Computed values

| crystal | space group | system | theory | remark | result | measured |
|---|---|---|---|---|---|---|
| YNiCu | Pmma | - | PBEsol | - | lowest Γ-point phonon frequency excluding acoustic modes (imaginary reported as negative) 83.21 cm-1 | - |
| Zr2Ti6Si7Ge | Cm | neutral Zr-on-Ti antisite (site 5 of 5), 32-atom cell | HSEsol | - | near-Fermi-level density of states (DOS, window half-width ≈ 0.4 eV) 0.260 states/eV per atom | - |
| HfZrNb2Si2 | I4mm | (100) surface, 3.8 Å film | HSE06 | doubtful: it includes the strain energy of another functional's geometry | surface energy per unit area 2.54 J m-2 | - |
| Sc2RuIr | - | (110) thin film, ≈9 Å thick, Ir → Co substitution at the outermost Ir sites | HSE06 | - | magnetic moment 0.27 μB/atom | - |
| Zr3N2 | R-3c | (0001) facet, film thickness 7.8 Å | r2SCAN | - | average nearest-neighbour interatomic distance 2.151 angstrom; slab thickness between the outermost nuclei 6.892 angstrom; shortest interatomic distance 2.050 angstrom | - |
| tetragonal Be12Ti | - | substitutional hafnium impurity at the titanium site, substitution level 1/4 | r2SCAN | - | a-axis length 7.365 angstrom; c 4.151 angstrom; average distance from the dopant site to its 20 nearest neighbors 2.708 angstrom; relative change in volume per atom 1.119 % | - |
| Mn2AgAl3 | P4/mmm | - | HSE06 | - | magnetic moment 1.09 μB/atom | - |
| V5S4 | I4/m | substitutional lithium impurity at the vanadium site (7-fold site), substitution level 1/15 | HSE06 | doubtful: it includes the strain energy of another functional's geometry | ΔE_sub 0.07 eV | - |
| HfNb2Si2 | P4/mbm | (100) surface, 3.4 Å film | r²SCAN+SOC | - | surface energy per unit area 2.82 J m-2 | - |
| Ag7AuAl6 | Amm2 | - | r2SCAN | - | E_f -0.07 eV/atom | - |
| Ta3B2 | - | (101) thin film, film thickness ~9 Å | PBEsol | - | calculated energy band gap 0.00 eV | - |
| KCdBi | P4/nmm | - | r2SCAN | - | C13 13.28 GPa; C33 31.72 GPa; Poisson's ratio (Voigt–Reuss–Hill average) 0.287; speed of sound (longitudinal, polycrystalline) 2.492 km/s; isotropic aggregate V_S 1.361 km/s; Debye temperature (elastic) 139.5 K | - |
| Pd3V2S8 | P-3m1 | sheet, 1 layer | rVV10 | - | electron affinity (EA) 5.23 eV | - |
| Y2FeGa6 | Fm-3m | (111) surface, 9.9 Å film | r2SCAN | - | magnetic moment 0.29 μB/atom | - |
| MgHg3S3Se | R3m | (11-20) facet, film thickness 6.3 Å | PBEsol | - | electron affinity (EA) 4.38 eV | - |
| MnSeO4 | Cmcm | - | LDA | - | hole effective mass (harmonic mean over directions) 1.017 m0; max. atomic spin moment m_s 4.758 Bohr magnetons | ordered moment = 4.76 μB (α, NiSO4 type, for Mn, 5 K, neutron diffraction) |